Calculated properties

With harmonic transition-state theory on RPBE//rev-vdW-DF2, we obtain for the reaction Mo(CO)6* → Mo(CO)5* + CO* on Mo(110) precovered with 11.4 H per nm² (1.75 nm² cell) (remark: may be too fast, as any rise to the separated fragments isn't counted) a log10 of the forward rate constant in s⁻¹ (200 °C) of 13.0, a log10 of the forward rate constant in s⁻¹ (300 °C) of 13.1, a log10 of the forward rate constant in s⁻¹ (400 °C) of 13.1 and a log10 of the reaction probability per collision from the gas (300 °C, if the layer doesn't block it) of 0.0.
Calculations on the step in which adsorbed CH₃C(CH₂)(CH₃)NH₂ and adsorbed O react to give adsorbed CH₃C(CH)(CH₃)NH₂ and adsorbed OH on Ru(0001) with harmonic transition-state theory on rev-vdW-DF2 (remark: this method missed its lab check on barriers) yield a log10 of the forward rate constant in s⁻¹ (200 °C, per site at unit coverages) of -0.1, a log10 of the forward rate constant in s⁻¹ (300 °C, per site at unit coverages) of 2.3, a log10 of the forward rate constant in s⁻¹ (400 °C, per site at unit coverages) of 3.9 and a log10 of the backward rate constant in s⁻¹ (300 °C, per site at unit coverages) of 4.8.